CeHgRbSe3 [Cmcm] by r²SCAN+rVV10 shifted to the HSE06 gap -> refractive index at 589 nm (along a) 2.37, refractive index at 589 nm (along b) 2.26, refractive index at 589 nm (along c) 2.42
Cd3STe2 [P3m1] by r²SCAN shifted to the HSE06 gap+SOC -> refractive index at 589 nm (across c) 2.73, refractive index at 589 nm (along c) 2.80
Br6Ra2V [P21/c] by r²SCAN+U+rVV10 -> electron density of states mass 7.9 m_e, effective density of conduction states at 300 K 5.6e+20 per cm³, distance to the next conduction band of its spin 0.07 eV, hole mass 39 m_e, hole density of states mass 16 m_e, effective density of valence states at 300 K 1.6e+21 per cm³
AlErZn [P63/mmc] by r2SCAN -> wavelength (dip in reflectance) 480 nm, reflectance (dip in reflectance) 31 %
YZrGa4 [I-4m2] by r2SCAN -> absorption of a small sphere in water (400 to 700 nm) 12 μm²/μm³, absorption of a small sphere in water (700 to 1350 nm) 6.1 μm²/μm³
CsF4Ti [P4/nmm] by r²SCAN+U -> mean Bader basin volume (Cs) 33.3 Å³, mean Bader basin volume (Ti) 8.1 Å³, mean Bader basin volume (F) 15.4 Å³
SrCaMnTiO6 [Pma2] by r²SCAN+U -> mean spins with what they induce (Mn) 3 μB
AsBa2F2SbZn2 [P4mm] by r2SCAN -> distance to the next valence band 0.00 eV
IrNiY3 [C2/m] by r2SCAN -> unscreened plasma energy of free electrons 2.57 eV, least unscreened plasma energy over polarisations 1.97 eV, lowest plasmon 13.67 eV, plasmonic quality −ε1/ε2 at 633 nm 0.01, sunlight absorbed by an opaque piece 43 %, daylight through a 10 nm film 26 %
Bi2Ca2Pd [C2/m] by r²SCAN+rVV10 -> permittivity at 633 nm (ε1) 1.7, permittivity at 633 nm (ε2) 8.7
Y6SiP2Se3 [C2/m] by r2SCAN -> energy of formation -1.88 eV/atom
C19H19NO [Cc] by r²SCAN+rVV10 -> energy of formation -0.07 eV/atom
O10Pa4Pu [R-3m] by r2SCAN -> electrons per atom (filled shells, Pu 5f) 5.3, band centre from the Fermi level (filled shells, Pu 5f) -1.06 eV, electrons per atom (filled shells, O 2p) 4.6, band centre from the Fermi level (filled shells, O 2p) -5.90 eV
Ag5AuBa6 [Cmmm] by r2SCAN -> nearest neighbours (Ba–Au) 3.47 Å, nearest neighbours (Ba–Ag) 3.49 Å
erbium triiodide [C2/m] by HSE06 (remark: 4f levels left out) -> calculated band gap 3.60 eV
Ir5TiV4 [Pmma] by r2SCAN -> net spin moment (with spin-orbit coupling) 0.73 μB per formula unit
Ni8RhTe8 [Fm-3m] by r2SCAN -> elastic constant (C11) 136 GPa, elastic constant (C12) 66.7 GPa, elastic constant (C44) 35.4 GPa
HfCoGa5 [P4/mmm] by r2SCAN -> field gradient Vzz (Hf) -8.01 ×10²¹ V/m², field gradient's asymmetry (Hf) 0.00, quadrupole coupling size (Hf) 653 MHz, highest NQR line (Hf) 140 MHz, field gradient Vzz (Co) 0.34 ×10²¹ V/m², field gradient's asymmetry (Co) 0.00
C20H15ClN2O [P-1] by r²SCAN+rVV10 -> electrons per atom (filled shells, C 2p) 2.7, band centre from the valence band top (filled shells, C 2p) -4.93 eV, electrons per atom (filled shells, H 1s) 0.7, band centre from the valence band top (filled shells, H 1s) -5.93 eV, electrons per atom (filled shells, O 2p) 4.6, band centre from the valence band top (filled shells, O 2p) -3.05 eV
HRbSi [P21/m] by r²SCAN+SOC -> valence spin splitting 0.00 meV, valence spin splitting coefficient α 0.00 eV Å, conduction spin splitting 0.00 meV, conduction spin splitting coefficient α 0.00 eV Å
PtRh2Ru2 [P-3m1] by r2SCAN -> states at Fermi level with spin-orbit coupling 0.98 per eV per atom, cohesive energy with spin-orbit coupling 5.60 eV/atom
AuBa4Sb2 [R-3m] by r²SCAN+rVV10 -> mean interband ε2 from 800 to 2500 nm 5.8
Ba2SSb2Sc2 [I4/mmm] by r²SCAN+rVV10 -> mean interband ε2 from 800 to 2500 nm 9.8
Sc2MgRh5B2 [P4/mbm] by r2SCAN -> quadrupole coupling size (Mg) 0.874 MHz, highest NQR line (Mg) 0.262 MHz, field gradient Vzz (B) 0.30 ×10²¹ V/m², field gradient's asymmetry (B) 0.01, quadrupole coupling size (B) 0.293 MHz, highest NQR line (B) 0.147 MHz
Br6CsLaRb2 [P21/c] by r²SCAN+rVV10 shifted to the HSE06 gap -> refractive index at 589 nm (at 14° from c) 1.69, refractive index at 589 nm (at 18° from a) 1.70, refractive index at 589 nm (along b) 1.70
As6Mg4Rh7 [Im-3m] by r2SCAN -> quadrupole coupling size (As) 13.0 MHz, highest NQR line (As) 6.49 MHz
LaPRh [P213] by r2SCAN -> interband ε2 (3 eV) 12, interband ε2 (5 eV) 7.5
BaGe3Zn4 [P4/mmm] by r2SCAN -> energy of formation -0.26 eV/atom
Au3Y7 [P63mc] by r2SCAN -> electrons per atom (filled shells, Y 4d) 2.1, band centre from the Fermi level (filled shells, Y 4d) -1.48 eV, electrons per atom (filled shells, Au 5d) 9.5, band centre from the Fermi level (filled shells, Au 5d) -5.27 eV
Rb2TlRhBr6 [Fm-3m] by HSE06 -> calculated band gap 1.95 eV
La2OYZr [P4/mmm] by r²SCAN+rVV10 -> energy of formation -1.21 eV/atom
Ce6PaS12 [R-3] by r²SCAN+rVV10 -> mean Bader basin volume (Ce) 20.1 Å³, mean Bader basin volume (Pa) 18.7 Å³, mean Bader basin volume (S) 30.1 Å³